Simulation summary

aqueous Si–N bond cleavage in Si(NH2)3-NHSi(NH2)3 (Si3N4 cluster model) by H2O with the assistance of H3PO4, 3 further explicit waters, etchant at 1 mol/L, associative path / ωB97M-V/SMD//B3LYP-D4 (remark: this method missed its lab check) / ΔG(separated reactants → reactant complex) at 25 °C: -32.4 kJ mol⁻¹ / Gibbs free energy change at 25 °C from the separated reactants to transition state 1 (Si-O bond-forming step): -4.0 kJ mol⁻¹ / relative Gibbs energy of intermediate 1 (adduct, 25 °C, separated reactants = 0): -25.5 kJ mol⁻¹ / Gibbs free energy of the second intermediate (adduct) relative to the separated reactants at 25 °C: -37.6 kJ mol⁻¹ / Gibbs free energy change at 25 °C from the isolated reactants to the third transition state (transfer of hydrogen): -22.7 kJ mol⁻¹ / free energy of adduct intermediate IM3 with respect to the isolated reactants at 25 °C: -57.0 kJ mol⁻¹